Calculated properties

Cu2CsCl3 in Cmcm, #63, +3% biaxial strain in the (001) plane | PBEsol (remark: doubtful) | hole mass (harmonic mean over directions) 3.392 m_e
Zr2SrBaO6 in Amm2, #38 | PBEsol (remark: doubtful) | hole mass (harmonic mean over directions) 1.313 m_e
magnesium oxide in P4_2/mnm, #136, -2% uniaxial strain along [001] | PBE | hole mass (harmonic mean over directions) 2.080 m_e | energy relative to the unstrained cell 2.179 meV/atom | uniaxial stress, positive in tension -2.721 GPa
cuprite (cuprous oxide), +2% uniaxial strain along [110] | LDA | hole mass (harmonic mean over directions) 0.319 m_e | energy relative to the unstrained cell -0.858 meV/atom | uniaxial stress, positive in tension -0.629 GPa [experimental value: unstrained Cu2O (Pn-3m): hole mass = 0.56 m_e]
Sn2PbBaO6 in P4/mmm, #123 | r2SCAN (remark: doubtful) | hole mass (harmonic mean over directions) 1.429 m_e
HfSi5N8 in I-4 | r2SCAN (remark: doubtful) | hole mass (harmonic mean over directions) 1.965 m_e
ordered W0.25Mo0.75S2 in Cmcm, #63 | GFN1-xTB (tight binding) (remark: doubtful: it relaxed to a cell whose proportions differ from the given one's by over 8%) | hole mass (harmonic mean over directions) 0.914 m_e | shear modulus (Hill average) 27.81 GPa | Young's modulus (Hill average) 71.49 GPa | highest zone-centre vibration of the computed cell 421.7 cm⁻¹ | energy relative to the Pmm2 order -0.256 meV/atom | Poisson's ratio (Hill average) 0.285
Y3LuO6 in R3, +3.6% biaxial strain in the (0001) plane | PBE | hole mass (harmonic mean over directions) 1.232 m_e | mean in-plane stress, positive in tension 10.11 GPa